First-principles data

TiTeHBr (R3m)
functional: r²SCAN+D3(BJ)
density: 5.693 g/cm³
mean distance to the nearest neighbour: 2.362 Å
lattice constant a: 3.484 Å
lattice constant c: 21.35 Å
mean distance from the Ti site to its 3 nearest neighbours: 2.012 Å

Al4P3Bi (R3m)
functional: r²SCAN+SOC
volume: 22.9 Å³/atom

SnCa2P2 (Cmc2_1)
functional: PBEsol
volume: 23.6 Å³/atom

Ni3Mg2As (R-3m)
functional: PBEsol+SOC
density of states within about 0.2 eV of the Fermi level: 0.538 states/eV per atom

ordered Sc0.2Al0.8N (I-4m2), -0.75% uniaxial strain along [100]
functional: r2SCAN
lattice constant c: 22.55 Å
density: 3.327 g/cm³
mean distance to the nearest neighbour: 1.917 Å
shortest distance from Sc to its first shell of neighbours: 2.066 Å
longest distance from Sc to its first shell of neighbours: 2.068 Å
mean transverse strain: 0.184 %

GaKH2 (Cmcm)
functional: MACE-MPA-0 (machine-learned potential)
volume: 18.7 Å³/atom

Cu2Ta (I4/mmm)
functional: r2SCAN
resistivity times mean free path, ρλ (along c): 8.176 10⁻¹⁶ Ω m²

Ga2ScLa (P4/mmm)
functional: LDA
remark: doubtful: it includes the strain energy of another functional's geometry
formation energy: -0.61 eV/atom

RhRbSe2 (R-3m)
functional: MN15
computed smallest direct gap: 3.300 eV

AuCs3Br2 (Immm)
functional: r2SCAN
highest zone-centre vibration of the computed cell: 77.73 cm⁻¹

ordered TiS1.5Te0.5 (P3m1)
functional: HSE06
remark: doubtful: it includes the strain energy of another functional's geometry
formation energy: -1.29 eV/atom

NiTi (P21/m), +2% uniaxial strain along [100]
functional: PBEsol
density of states within about 0.2 eV of the Fermi level: 0.723 states/eV per atom
mean Fermi velocity: 2.416 10⁵ m/s

PbMn3 (P6_3/mmc)
functional: r2SCAN
density: 8.491 g/cm³
mean distance to the nearest neighbour: 2.861 Å
lattice constant a: 5.999 Å
lattice constant c: 4.669 Å
mean distance from the Mn site to its 10 nearest neighbours: 2.898 Å

Al2CoY (Cmcm)
functional: PET-OMat-S (machine-learned potential)
remark: without LO-TO splitting
highest zone-center phonon frequency: 335 cm-1

Ti2W4C3Si3 (P3m1)
functional: PBEsol
volume: 12.4 Å³/atom

ordered LiMgAs0.5P0.5 (P-4m2), 2 + 2 superlattice
functional: PBEsol
mean lattice thermal conductivity at 300 K: 6.299 W/(m K)
lattice thermal conductivity across the c axis at 300 K: 6.903 W/(m K)
lattice thermal conductivity along the c axis at 300 K: 5.090 W/(m K)
mean lattice thermal conductivity at 300 K with a single isotope of each element: 6.399 W/(m K)